DFT results

| Compound | System | Theory | Remark | Result |
|---|---|---|---|---|
| amorphous In-Zn oxide (In:Zn = 1:2) | Zn atom (with a share of the trapped electrons; neighbours O at 1.92 and 1.99 Å; nearest metal Zn at 2.43 Å; 4.69 Å from the defect) at interstitial H (charge -1; as a hydroxyl; nearest metals Zn at 2.5 Å, Zn at 2.5 Å, In at 2.7 Å, In at 2.9 Å and Zn at 3.0 Å) | HSE06 ΔSCF on r²SCAN geometries | not checked against measurements; a learned potential made the glass; it may ionize in a larger cell; metals trap two of the electrons, and in HSE06 such forms are almost never as stable as charge +1; includes a lasting rearrangement of the glass; without the cell's charged background, about 0.2 eV higher per unit of positive charge | E_B(Zn 2p) − ⟨E_B(Zn 2p, defect-free film)⟩ 0.32 eV |
| amorphous mixed oxide of indium, gallium and zinc in the atomic proportions 3:1:1 | Zn atom (neighbours O at 1.92, 1.98 and 1.99 Å; H at 1.63 Å; nearest metal In at 3.15 Å; 1.63 Å from the defect) at interstitial H (charge -1; as H on metal; nearest metals Zn at 1.6 Å, In at 1.9 Å, In at 2.3 Å, Zn at 3.0 Å and Zn at 3.5 Å) | r²SCAN ΔSCF | not checked against measurements; a learned potential made the glass; usually not the lowest form at this charge; without the cell's charged background, about 0.2 eV higher per unit of positive charge | E_B(Zn 2p) − ⟨E_B(Zn 2p, defect-free film)⟩ 0.13 eV |
| amorphous In-Zn oxide (In:Zn = 1:3) | Zn atom (neighbours O at 1.83, 1.86 and 1.97 Å; nearest metal Zn at 2.91 Å; 2.24 Å from the defect) at an O vacancy (charge +2; the missing O was bonded to 1 In and 3 Zn; nearest metals Zn at 2.2 Å, Zn at 2.4 Å, Zn at 2.4 Å, In at 2.6 Å and Zn at 3.1 Å) | r²SCAN ΔSCF | not checked against measurements; a learned potential made the glass; without the cell's charged background, about 0.2 eV higher per unit of positive charge | E_B(Zn 2p) − ⟨E_B(Zn 2p, defect-free film)⟩ 0.71 eV |
| amorphous mixed oxide of indium, gallium and zinc in the atomic proportions 1:1:2 | Zn atom (neighbours O at 1.90, 2.01 and 2.07 Å; H at 1.68 Å; nearest metal Zn at 2.63 Å; 1.68 Å from the defect) at interstitial H (charge -1; as H on metal; nearest metals Zn at 1.7 Å, Zn at 1.8 Å, Zn at 2.8 Å, Zn at 3.0 Å and In at 3.0 Å) | HSE06 ΔSCF on r²SCAN geometries | not checked against measurements; a learned potential made the glass; usually not the lowest form at this charge; without the cell's charged background, about 0.2 eV higher per unit of positive charge | E_B(Zn 2p) − ⟨E_B(Zn 2p, defect-free film)⟩ -0.55 eV |
| gallium zinc oxide (amorphous, 1 Ga per 1 Zn) | Zn atom (neighbours O at 1.97, 2.00 and 2.00 Å; H at 1.57 Å; nearest metal Ga at 2.70 Å; 1.57 Å from the defect) at an O vacancy holding one H (charge -1; as H on metal; the missing O was bonded to 1 Ga and 3 Zn; nearest metals Zn at 1.7 Å, Ga at 1.7 Å, Zn at 1.8 Å, Zn at 2.1 Å and Zn at 3.7 Å) | r²SCAN ΔSCF | not checked against measurements; a learned potential made the glass; it may ionize in a larger cell; metals trap two of the electrons; without the cell's charged background, about 0.2 eV higher per unit of positive charge | E_B(Zn 2p) − ⟨E_B(Zn 2p, defect-free film)⟩ -0.11 eV |
| cubic zinc selenide | complex formed by a substitutional nitrogen impurity at the selenium site and the hydrogen interstitial, charge 0, atom: Zn with 1 N at 1.99 Å and 3 Se at 2.48 to 2.54 Å, 2.0 Å from the defect | r²SCAN ΔSCF | such values missed their lab check, which had only other elements | ΔE_B(Zn 2p) relative to the perfect crystal -0.28 eV; initial-state Zn 2p binding-energy shift with respect to the pristine crystal -0.41 eV; final-state contribution to the Zn 2p core-level shift relative to the perfect crystal 0.13 eV |
| amorphous mixed oxide of indium, gallium and zinc in the atomic proportions 2:1:2 | Zn atom (neighbours O at 1.98, 2.00 and 2.00 Å; H at 1.65 Å; nearest metal In at 2.94 Å; 1.65 Å from the defect) at interstitial H (charge -1; as H on metal; nearest metals Zn at 1.7 Å, Ga at 2.0 Å, Zn at 2.0 Å, Ga at 3.1 Å and Zn at 3.2 Å) | LAK ΔSCF on r²SCAN geometries | not checked against measurements; a learned potential made the glass; usually not the lowest form at this charge; without the cell's charged background, about 0.2 eV higher per unit of positive charge | E_B(Zn 2p) − ⟨E_B(Zn 2p, defect-free film)⟩ 0.16 eV |
| amorphous mixed oxide of indium, gallium and zinc in the atomic proportions 2:3:1 | Zn atom (neighbours O at 1.94, 1.95, 2.05 and 2.39 Å; H at 1.67 Å; nearest metal Zn at 2.93 Å; 1.67 Å from the defect) at interstitial H (charge -1; as H on metal; nearest metals Zn at 1.7 Å, Ga at 2.0 Å, In at 2.2 Å, In at 2.3 Å and Zn at 2.9 Å) | HSE06 ΔSCF on r²SCAN geometries | not checked against measurements; a learned potential made the glass; usually not the lowest form at this charge; without the cell's charged background, about 0.2 eV higher per unit of positive charge | E_B(Zn 2p) − ⟨E_B(Zn 2p, defect-free film)⟩ -0.35 eV |